{"formula": "(100) surface of aluminum, initially bare, with 3.1 fluorine atoms added per square nanometer", "case": "recoil ejection of F from the surface, kick along the outward normal to the F atom, which has 1 F-Al bond to the surface and is outermost, 1.27 nm² cell at 0 K", "xc": "r2SCAN+rVV10 on r2SCAN geometries", "remark": "the same calculation in r2SCAN missed its lab check on differences between elements' cohesive energies", "frozen-atom removal energy (to take neutral F far away with every atom frozen) [eV]": 7.03}